Computed values

| Formula | Space group | Case | Theory | Remark | log₁₀ solubility of Ar (Ar/host atomic ratio) at 100 °C | log₁₀ solubility of Ar (Ar/host atomic ratio) at 400 °C | log₁₀ solubility of Ar (Ar/host atomic ratio) at 800 °C |
|---|---|---|---|---|---|---|---|
| Mo3Al | Pm-3n | interstitial Ar, under 1 bar of Ar, if no compound forms | r2SCAN | not checked against measurements | -178.9 | -102.3 | -66.8 |